Calculated properties

wurtzite AlN, Al-site Ta, charge state -1, total spin 3/2, point group approx. Cs by r2SCAN on HSE06 geometries (remark: sensitive to the k-mesh) => net spin on all the Al atoms 0.60 electrons, net spin on all the N atoms 0.79 electrons, net spin on all the Ta atoms 1.62 electrons
alpha-Al2O3 in R-3c, complex of Al-site Mg and O-site F, charge state -1, total spin 1/2, approximate point group C1 by r2SCAN on HSE06 geometries (remark: this charge is never the stable one) => net spin on all the Al atoms 0.45 electrons, net spin on all the F atoms 0.16 electrons, net spin on all the Mg atoms 0.05 electrons, net spin on all the O atoms 0.34 electrons